Simulation summary

Compound & Space group & Method & Minimum palladium–copper bond distance d_min [Å] & Smallest silver–silver separation d_min [Å] \\
\hline
rhombohedral Pd2CuAg & #166 & DFT-r2SCAN & 2.60 & 2.78 \\